Task: estimate the r²SCAN+rVV10 result for P4_2/mnm IrO2 (100) on a Cmc2_1 Si2N2O (010) substrate (remark: this method failed a lab check: work of separation).
Answer: work of separation (WoS) 2.43 J m⁻²

Task: estimate the r²SCAN+rVV10 result for Pm-3m ZrRh3 (100) on a Fm-3m YP (100) substrate.
Answer: work of separation (WoS) 4.22 J m⁻², shortest film–substrate distance 2.40 Å and V_CPD 0.74 eV

Task: estimate the r²SCAN+rVV10 result for I4_1/amd TiO2 (112) on an I4/mmm Na3PaF8 (001) substrate.
Answer: work of separation (WoS) 0.24 J m⁻², shortest film–substrate distance 2.49 Å and interface dipole potential step ΔV 0.05 eV

Q: What does r²SCAN+rVV10 give for F-43m CdS (100) on a Pa-3 PtAs2 (100) substrate?
A: The work of separation (WoS) is 0.94 J m⁻², the shortest film–substrate distance is 2.56 Å and the interface dipole potential step ΔV is -0.81 eV.